## substitutional rhenium on an ruthenium site in a-Ru37Ta37N26, site average
DFT-r2SCAN results
remark: not checked against measurements; a learned potential made the glass; only 1 site gave a value; sites were chosen for an easy hop of the host's atom
attractive interaction energy with a neighbouring Ru vacancy (negative if repulsive): -0.04 eV
vacancy-mechanism activation energy referenced to Ru self-diffusion, ΔEm − Eb with Eb positive for attraction: 0.26 eV

## zincblende AlP in #216, Mg in an interstitial position, q = +2, defect density 1×10²⁰ cm⁻³, RTA at 300 K, without phonon-carrier scattering
HSE06 (partly with r2SCAN force constants) + T-matrix and Boltzmann transport results
remark: the same calculation in r2SCAN missed its lab check on dopants that give free carriers; the defect's scattering is probably a little low
upper cutoff frequency for 50% of the cumulative phonon thermal conductivity: 2.3 THz
phonon mean-free-path threshold below which 50% of heat conduction occurs: 430 nm

## bare rutile-phase TiO2(110) slab, top Ti atom (originally bonded to 5 O) carrying 3 acnac (the surface has 3 H on its O atoms; acnac = 4-iminopent-2-en-2-olate), 1.15 nm² surface cell
r2SCAN+rVV10 results
remark: a state may be metastable; crowded by its periodic images; sensitive to the slab's thickness
Bader charge of the Ti atom: 2.34 e
total Bader charge of the ligands: -1.57 e
displacement of the Ti atom toward the vacuum: 3.40 angstrom
minimum bond length of the Ti atom to the surface: 1.91 angstrom
no. of Ti-surface bonds left: 1

## transition state of the gas-phase oxidative addition CuCp + CH3CH2I → Cu(C2H5)CpI, on the singlet potential energy surface
ωB97X-D3(BJ) results
modulus of the imaginary frequency ω‡: 247 cm-1
net charge of the first reactant fragment from Hirshfeld population analysis: -0.02 e

## baddeleyite-type HfO2, Lu atom occupying a Hf lattice site paired with a Nb atom occupying a Hf lattice site, most stable geometry for each charge state
DFT-HSE06 results
remark: not checked against measurements
P_min (q = 0), lowest principal value of the elastic dipole tensor Pij (P > 0 for expansion): -0.5 eV
middle principal value of the elastic dipole tensor Pij at q = 0 (positive = expands the crystal): 1.8 eV
highest principal component of the elastic dipole tensor, P_max (charge state 0, positive for expansion of the host): 3.8 eV

## α-quartz SiO2(0001) with a silanol number of 9.7 OH/nm² (all geminal), etch step (*O)2SiF2 + ClF3(g) → (*O)SiF3 + *OClF2 (ClF3 breaking the Si-O back bond), 1.44 nm² surface cell
HSE06-D3(BJ)//r2SCAN+rVV10 with a CCSD(T) cluster correction results
remark: r2SCAN+rVV10 missed its lab check on barriers; a lower path may exist
forward barrier from the adsorbed state: 1.57 eV
transition-state energy minus the sum of the isolated reactant energies: 1.09 eV
backward barrier: 0.49 eV
effective barrier (largest energy rise from an earlier to a later state along the pathway): 1.57 eV

## the reaction (Cp)* → CHCHCHCHCH* on Cu(111)
rev-vdW-DF2 results
C–C separation in the transition state of the bond undergoing scission: 2.40 angstrom
absolute value of the transition-state imaginary frequency, frozen slab: 181 cm-1
transition-state net Bader charge of the adsorbate: -0.66 e
ZPE correction to the forward barrier: -0.12 eV

## near-interface O dangling bond bonded to two Hf for a-HfO2 on 1L-MoS2, 1.5 Å into the amorphous HfO2 from interface 2, total charge 0, reaction: O-H + H′2 → O-H′ + HH′
r2SCAN+rVV10 results
remark: one path at one site in one model; may include a change elsewhere in the stack; not checked against measurements
reactant-state energy measured from the neutral passivated site and a gas-phase H2 molecule at infinite separation: 0.06 eV
energy of the transition state with respect to a lone neutral passivated site and a free H2 molecule: 1.96 eV
E_final − [E(isolated neutral passivated site) + E(H2, gas)]: 0.35 eV

## anosovite-type Ta3N5, Sc atom occupying a Ta lattice site, Wyckoff 4c, CN = 6 (N), d_avg = 2.08 Å, μi = μi(elemental phase)
DFT-HSE06 results
remark: a lower state may be missing; a hybrid suits this metal reservoir poorly; not checked against measurements
energy of defect formation with the Fermi level at the gap centre: 0.47 eV
most stable charge state with the Fermi level at midgap: -2 e
formation energy at the VBM for charge state -2: 2.74 eV

## reaction Ni(CH2CHCH2)(Cp)* → Ni(Cp)* + CH2CHCH2* on Si-terminated NiSi2(111) precovered with 15.6 Si per nm², surface cell area 1.15 nm²
rev-vdW-DF2 results
remark: this method missed its lab check on clean surfaces' barriers; the surface itself rearranges; the layer rearranges into a lower form than its reference; the barrier may be far too high, as the path may not begin at the reactant's lowest pose; the path may rise further; only an estimate, as no saddle converged
activation energy from the adsorbed reactant: 0.67 eV

## reaction RuCp2* → Ru(cyclo[CCHCHCHCH])(Cp)* + H* on Al-terminated RuAl(100) precovered with 16.1 H per nm², surface cell area 1.61 nm²
optB88-vdW//rev-vdW-DF2 results
remark: the same calculation in rev-vdW-DF2 missed its lab check on clean surfaces' barriers; the barrier may be too high, as the path starts above the reactants' lowest state; the barrier may be too low, as DFT didn't follow the whole path; any barrier to entering the layer is left out
Ea,app (from the gas-phase reactant): -0.95 eV

## wurtzite AlN alloyed with Zn and Hf at 8.33% and 8.33% of the cation sites, respectively, (0001) film under 0% biaxial strain, one quasirandom Al40Zn4Hf4N48 supercell, lowest of the unconstrained polarization-reversal paths found, 48 f.u. reversed
DFT-PBEsol results
remark: not checked against measurements
activation barrier for ferroelectric switching: 80.8 meV per formula unit

## Mo(110)/w-Al0.67Sc0.33N(0001)/Mo(110) capacitor in short circuit, 8 cation planes thick, ordered alloy with zigzag chains of the rarer cation, bcc Mo strained to fit the film, single domain, with Mg in place of all the outermost cations at its top interface, polarized toward the top interface, planes counted from the interface that the polarization points away from
r2SCAN+rVV10 results
remark: not checked against measurements; an interface reacted
cation–anion polar displacement along the film normal in cation plane 7: 0.50 angstrom
cation–anion polar displacement along the film normal in cation plane 8: 0.00 angstrom

## Sn at the (11-22)[1-100] symmetric tilt grain boundary in hcp Ru, substituting for Ru, 1.06 solute atoms per nm²
r2SCAN + Landauer transport results
remark: this method missed its lab check on pure metals' clean boundaries; may not be converged
solute contribution to the specific grain boundary resistance: 0.108 fΩ m²
specific resistance: 0.500 fΩ m²
average electron reflection coefficient: 45.7 %
ballistic Landauer conductance per unit area: 0.9137 ×10¹⁵ S/m²

## Aurivillius-phase SrBi2Ta2O9 in Cmc21, W on Sr's site
DFT-HSE06 results
nearest-neighbour W–O distance, charge state +1: 2.06 angstrom
W displacement from the ideal lattice site, charge state +1: 1.12 angstrom

## indium zinc oxide (amorphous, 1 In per 5 Zn), O atom (bonded to 2 In and 2 Zn at 1.98 to 2.40 Å), no defects, quench #6
HSE06 on r2SCAN geometries results
remark: such values missed their lab check; a learned potential made the glass
NQCC C_Q for ¹⁷O: 2.92 MHz